* Li₂TeBr₆ [No. 162]: r2SCAN+D3(BJ) volume per atom 27.5 Å3/atom
* KTlH2I4 [I422]: PET-MAD-S 1.6 (machine-learned potential) (remark: without LO-TO splitting) highest-frequency Γ mode without LO–TO splitting 824 1/cm